formula, system, theory, remark, net Co growth per cycle at 400 °C [atoms/nm²]
"thermal ALD of Co on Co(0001) from Co(acac)2, then H2O", "doses: 10 Pa for 2 s then 100 Pa for 10 s, with 5 s purges, acac: acetylacetonate", a mean-field microkinetic model on RPBE//rev-vdW-DF2 (worse than guessing on published processes), "this model missed its lab check; the model has no sink for the precursor's carbon, so any that stays limits growth; saturation is unsure, as dense layers rebuild the surface; no growth of Co, with solid Co3O4 favoured; that may be false, as this functional puts deposition too far uphill", 0.00